A neutral cobalt vacancy defect in a sheet of CoCl₃ (32-atom simulation cell) was studied in HISS (remark: doubtful), where its E_vac − E_CBM equals 7.45 eV.
A film with its surfaces parallel to the (100) planes of GaCu₂Ca₂ (t ≈ 8 Å, outermost Ca atoms replaced with Ba) was studied in HISS, where its calculated electronic band gap equals 0.00 eV.